Formula	Case	Method	Remark	C_Q(²H) [MHz]	Asymmetry parameter η of the electric field gradient tensor
amorphous InGaZnO4 of low density (5.53 g/cm³)	H atom (of a hydroxyl; nearest O at 0.970 and 2.29 Å; its O has Zn at 1.99 Å (which has 4 O), Ga at 2.07 Å (5 O), In at 2.22 Å (3 O)) at interstitial H (charge -1; as a hydroxyl; nearest metals Zn at 2.5 Å, Ga at 2.6 Å, In at 2.7 Å, Zn at 2.8 Å and Ga at 3.0 Å)	LAK on r2SCAN geometries	such values missed their lab check, which had only other elements; a learned potential made the glass; the structure isn't a minimum in HSE06; metals trap two of the electrons, and in HSE06 such forms are almost never as stable as charge +1; includes a lasting rearrangement of the glass	0.284	0.01